First-principles data

formula  symmetry  case  functional  remark  result
baddeleyite-type hafnia  -  defect pair of substitutional tungsten on the hafnium site and interstitial hydrogen, total magnetic moment 1 μB for q = 0 and 2 μB for q = -1  HISS  such values missed their lab check  vertical photoionisation energy for electron release from charge state -1 2.80 eV
Al(CH3CH(CH2)CH3)2(Cp)(a) → Al(CH3CH(CH2)CH3)2(a) + Cp(a) on aluminum-terminated Ni2Al3(10-11)  -  -  rev-vdW-DF2  this method puts whole depositions too far uphill; an adsorbate's ring lies on the surface, and has nearly left its metal  ΔEr (each adsorbed species calculated separately) -0.61 eV
O vacancy with added 2 H near the interface of SiO2 on Si0.75Ge0.25(110) strained to Si  -  a-SiO2 side of interface 1, d = 0.3 Å  TASK  one site in one model; one charge is only metastable; the passivant doesn't stay bonded at the defect; the same calculation in HSE06 missed its lab check  thermodynamic charge transition level ε(+2/0) referenced to the Si0.75Ge0.25 valence band maximum -1.88 eV; thermodynamic charge transition level ε(+1/0) referenced to the Si0.75Ge0.25 valence band maximum -4.07 eV
molybdenum mononitride  No. 62  helium diffusing interstitially  PBEsol on rescaled r2SCAN geometries  not checked against measurements  diffusion barrier along [010] without ZPE correction 1.15 eV; migration energy Em along [010] including r2SCAN ZPE 1.11 eV
Ge,Sn-codoped polar orthorhombic ZrO2 (Pca2₁) with 3.12% Ge and 3.12% Sn on the cation sites  -  σ = 0, Zr30GeSnO64 SQS (one configuration), monodomain, direction 1 = longest axis, direction 3 = +P defined from the fluorite structure  DFT-HSE06  not checked against measurements  second-order elastic constant C44 82 GPa; second-order elastic constant C55 61 GPa; second-order elastic constant C66 103 GPa
wurtzite Al0.67Sc0.33N(0001) film sandwiched between two Pt(111) electrodes under short-circuit boundary conditions  -  8 cation planes thick, ordered alloy with zigzag chains of the rarer cation, fcc Pt strained to fit the film, abrupt single-domain model, with Ru in place of the metal of the electrode's first plane at its top interface, at the top electrode  LDA on r2SCAN+rVV10 geometries  the same calculation in r2SCAN+rVV10 missed its lab check; an electrode reconstructed; includes any change in the interface's bonding  change in electron Schottky barrier height on polarization reversal (P away from minus toward the electrode) -0.19 eV
Ti substituting for Mo at the coincidence interface of tetragonal MoSi2(110) with Ti-terminated TiN(111)  -  A = 0.71 nm² per solute, coincidence lattice of 4:9 surface meshes, azimuthal rotation 0.1°, TiN strained by 0.9% and 0.6%  DFT-PBEsol  the same calculation in r2SCAN missed its lab check; an idealized interface, with no sites tried inside the TiN; the conductor would break within itself first  Rice-Wang ΔW_sep per solute, solute retained on the cleaved MoSi2 surface (< 0 embrittling) -0.66 eV
monoclinic gallium(III) oxide  -  defect pair of substitutional iron on the gallium site and substitutional zinc on the gallium site, charge +2, spin 3, on the Ga site with 4 O at a mean 1.84 Å and the Ga site with 6 O at a mean 2.00 Å, about C1 symmetry, nucleus: O with 3 Ga at 1.87 to 2.04 Å, 5.77 Å from the atom with the most spin  DD-PBE0 on HSE06 geometries  the ground state is unsure; the sign means little, as η is near 1  CQ(¹⁷O) 0.71 MHz
Zn-doped BAs (F-43m, 5.7×10²⁰ cm⁻³, 1.56% of B sites substituted)  -  without spin-orbit coupling, periodic arrangement of neutral dopant atoms, undoped bulk r2SCAN cell dimensions  HSE06 on r2SCAN geometries  not checked against measurements  depth of the Fermi level below the VBM (pristine host, same hole density, compensating jellium) 0.253 eV
4H-silicon carbide  No. 186  defect pair of substitutional aluminum on the silicon site and substitutional aluminum on the silicon site, 4H polytype, charge -1, spin 1/2, on the hexagonal site of Si and the hexagonal site of Si, about Cs symmetry, nucleus: C with 2 Si at 1.83 to 1.84 Å and 2 Al at 2.00 Å, with the most spin  PBEsol on HSE06 geometries  -  isotropic ¹³C hyperfine coupling constant 14.2 MHz; ¹³C anisotropic hyperfine parameter b (A∥ = a + 2b) 23.2 MHz; Voronoi atomic spin population ρ 0.239 electrons
wurtzite ZnO  P63mc  interstitial N, charge 0, spin 1/2, about Cs symmetry, nucleus: O with 1 N at 1.36 Å and 2 Zn at 1.97 Å, 1.36 Å from the atom with the most spin  PBEsol on HSE06 geometries  -  isotropic hyperfine interaction with the oxygen-17 nucleus -11.1 MHz; anisotropic part b of the ¹⁷O hyperfine interaction (A∥ = a_iso + 2b) -34.7 MHz; CQ(¹⁷O) 11.5 MHz; Voronoi atomic spin population ρ 0.187 electrons
a-In-Ga-O (cation ratio In:Ga = 2:1)  -  O atom (bonded to 3 In; 3.10 Å from the defect) at an O vacancy holding one H (charge +1; as H on metal; the missing O was bonded to 1 In and 2 Ga; nearest metals Ga at 1.9 Å, Ga at 2.5 Å, In at 2.6 Å, In at 2.9 Å and Ga at 3.6 Å)  DFT-r2SCAN  not checked against measurements; a learned potential made the glass; without the cell's charged background, about 0.2 eV higher per unit of positive charge; with the core hole its sign may differ  O 1s BE shift (initial state only) vs. mean O BE of the defect-free film 0.21 eV; O 1s binding energy shift without final-state effects, relative to the same atom in the absence of the defect 0.01 eV